ScAlO₃ perovskite, Ca_Sc center, 1 in 8
functional: DFT-HSE06
theoretical widest DOS gap near the Fermi level EF: 6.060 eV
theoretical ε(lowest unoccupied) − ε(highest occupied): 0.000 eV
total spin magnetic moment of the cell: 1 Bohr magnetons
highest spin moment of any atom: 0.112 Bohr magnetons

SrRuP₂O₈ (space group C2/m)
functional: DFT-HSE06
remark: doubtful
theoretical widest DOS gap near the Fermi level EF: 1.989 eV

Cd₄HgZnTe₆ (space group Cm), neutral Zn_Cd center (site 2 of 4), 36-atom cell
functional: DFT-HSE06
theoretical widest DOS gap near the Fermi level EF: 1.182 eV
theoretical ε(lowest unoccupied) − ε(highest occupied): 1.182 eV

CaAg2O4 (space group I41/a), Cu substituting for Ag, 1 in 8
functional: AM05
theoretical widest DOS gap near the Fermi level EF: 0.822 eV
theoretical ε(lowest unoccupied) − ε(highest occupied): 0.822 eV